crystal; case; theory; remark; q_IAO(Sn) in the ground state [e]
a-Al2O3/a-InGa3Zn2O8 stack; "added Sn atom (bonded to 3 O at 2.07 to 2.28 Å; 0.8 Å into the amorphous InGa3Zn2O8 from the interface) at Sn on Ga's site with added H (charge 0; 1.1 Å into the amorphous InGa3Zn2O8 from the interface) in a stack"; HSE06; one small model of the interface; 1.01